Calculated properties

We ran r²SCAN with HSE06 band edges on Al on Ge's site in kesterite Cu2ZnGeS4 [I-4] (in the growth that favours it most) and found that its formation energy (E$_{F}$ = E$_{g}$/2) is 0.08 eV.

We ran r²SCAN with HSE06 band edges on interstitial S in In2GeS4 [Pnma] (in the growth that favours it most) (remark: further charges may be stable) and found that its formation energy (E$_{F}$ = E$_{g}$/2) is 1.69 eV.

When hydrogen at an interstitial site in ordered Ga$_{0.75}$Al$_{0.25}$P [No. 121] (at the chemical potential limit most favorable to the defect) is calculated with r²SCAN with HSE06 band edges, the formation energy (E$_{F}$ = E$_{g}$/2) is 2.16 eV.

When an oxygen vacancy in barium zinc pyrophosphate [No. 2] (Wyckoff 2i, x = 0.07, y = 0.89, z = 0.3, growth conditions giving the defect its lowest formation energy) is calculated with r²SCAN with HSE06 band edges, the formation energy (E$_{F}$ = E$_{g}$/2) is 1.42 eV.